formula	space group	system	functional	theoretical direct band gap [eV]
orthorhombic Pb2MgSSe2	Imm2, #44	(100)-oriented surface, 8.1-Å-thick slab	r2SCAN	1.840
orthorhombic GaLuO3	-	(100)-oriented surface, 8.3-Å-thick slab	SOGGA	2.438
monoclinic In3ScS6	P21/m, #11	-	HSE06	2.349
monoclinic YHSe2	P21/m, #11	atomically thin sheet, 1 layer thick	HSE06+D3	3.151
tetragonal Al2In3Sb5	I-4m2, #119	(100)-oriented surface, 4.5-Å-thick slab	LDA	1.005
hexagonal ZnSrOTe	P63mc, #186	-	HSE06	2.812
rhombohedral AuSr2N	R-3m, #166	(11-20)-oriented surface, 7.6-Å-thick slab	HISS	1.248
trigonal K2CsAt3	P-3m1, #164	(11-20)-oriented surface, 10.4-Å-thick slab	PBEsol	2.882
monoclinic ZrHf3S2Se6	Pm, #6	atomically thin sheet, 2-layer slab	HSE06+D3	1.312
monoclinic barium tellurate	P21/c, #14	-	sX-LDA	4.100
tetragonal YBa2O3F	P4/nmm, #129	(100)-oriented surface, 10.8-Å-thick slab	HSE12s	3.609
B3N2P	I-4m2	(100) surface, 6.9 Å film	HSE06	1.622
orthorhombic lead dioxide	Pnnm, #58	(010)-oriented surface, 12.5-Å-thick slab	HSEsol+SOC	1.159
rhombohedral cesium hexafluorobromate	R-3m, #166	(11-20)-oriented surface, 11.5-Å-thick slab	r²SCAN-L	3.601
orthorhombic ZnMgSe2	Pna21, #33	(010)-oriented surface, 8.2-Å-thick slab	HSE06	3.480
rhombohedral SnZrHfS6	R3, #146	atomically thin sheet, 1 layer thick	r²SCAN+D3(BJ)	1.531